Computed values

Crystal	Case	Method	Remark	Result
GaAs (F-43m) at a substitutional S doping level of 8.1×10²⁰ cm⁻³ (As-site dopant fraction x = 3.7%)	periodic array of neutral dopants, at the undoped r2SCAN lattice, site symmetry -43m	DFT (r2SCAN)	not checked against measurements	average distance from S to its nearest neighbors 2.479 Å; off-centre displacement of sulfur 0.00 Å; mean NN distance d_NN of the replaced atom (undoped host) 2.454 Å
S-substituted ZnO (P63mc, O-site dopant fraction 6.25%, dopant concentration 2.6×10²¹ cm⁻³)	periodic array of neutral dopants, at the undoped r2SCAN lattice, site symmetry 3m	DFT (r2SCAN)	not checked against measurements	average distance from S to its nearest neighbors 2.199 Å; distance from S to its closest neighboring atom 2.188 Å; longest S nearest-neighbor bond length 2.232 Å; off-centre displacement of sulfur 0.08 Å; mean NN distance d_NN of the replaced atom (undoped host) 1.973 Å